Crystal & Method & Remark & Result \\
\hline
O vacancy with one H inside, in amorphous InLaO (cation ratio In:La = 5:1) & DFT-HSE06 & a learned potential made the glass; not checked against measurements; in r2SCAN it would probably ionise first at some sites & standard deviation across sites of the minimum activation energy for a single hop of H from a metal to a hydroxyl, in the +1 charge state 0.33 eV; SD over sites of the lowest one-hop barrier, H moving among the metal atoms, q = +1 0.43 eV \\
interstitial H in amorphous In-Al oxide (In:Al = 2:1) & HISS & a learned potential made the glass; not checked against measurements; in r2SCAN it would probably ionise first at some sites & SD over sites of the lowest one-hop barrier, H moving among the metal atoms, q = -1 0.36 eV \\